Computed values

We ran HISS+SOC on HfBaSb2O8 (#164) and found that its calculated minimum direct band gap is 5.303 eV.

We ran GGA-PBEsol on α-Ta (-1.2% [111] uniaxial strain) and found that its resistivity ρ at 300 K is 12.6 μΩ·cm. In experiments on unstrained Ta (bcc, Im-3m), the resistivity is 12.45 μΩ cm (298 K).

We ran r²SCAN+D3(BJ) on CdBeSeTe (#25) and found that its mean atomic volume is 25.0 Å³/atom.

We ran GGA-PBEsol on the nickel indium tin antimonide Ni2In2SnSb (#115) and found that its resistivity ρ at 300 K is 14.4 μΩ·cm.

We ran HSE06 hybrid DFT on LaCoGa5 (P4/mmm) and found that its average DOS within approximately ±0.2 eV of the Fermi level is 0.295 states/eV per atom, its Hill-averaged shear modulus GH is 59.80 GPa, its Young's modulus E in the Hill approximation is 145.6 GPa, its elastic modulus C11 is 177.0 GPa, its elastic modulus C12 is 38.87 GPa and its elastic modulus C13 is 41.28 GPa.

When the iron nickel nitride Fe7NiN2 (#139) is calculated with r2SCAN meta-GGA (remark: doubtful: two programs disagree under PBEsol), the mean atomic volume is 10.8 Å³/atom.

We ran HSE06 hybrid DFT on the barium tin oxide BaSn2O3 (#74) and found that its calculated electronic band gap is 1.29 eV.

We ran r2SCAN meta-GGA on the cesium potassium tin oxide CsKSn2O3 (#5) (using the CsKPb2O3 cell parameters) and found that its lowest Γ-point phonon frequency excluding acoustic modes (imaginary reported as negative) is 36.62 cm^-1, its average electronic part of the relative permittivity is 4.131 and its direction-averaged n(0) is 2.033.

We ran SevenNet-l3i5 (machine-learned potential) on ZrGeO4 (I-4m2) and found that its E_f is -2.35 eV atom⁻¹.

When Zn4CsP2As (#123) is calculated with DFT-LDA, the elastic modulus C44 is 24.36 GPa, the Poisson's ratio (Voigt–Reuss–Hill average) is 0.257, the longitudinal wave speed cL in a polycrystal is 3.966 km/s, the polycrystalline transverse sound velocity is 2.267 km/s and the Debye temperature ΘD from the average sound velocity is 273.0 K.

We ran HISS on the potassium barium molybdenum oxide K2BaMo2O8 (#166) and found that its calculated electronic band gap is 7.05 eV.

When Zr3HfS3Se5 (#156) is calculated with DFT-LDA (remark: doubtful: it includes the strain energy of another functional's geometry), the E_f is -1.52 eV atom⁻¹.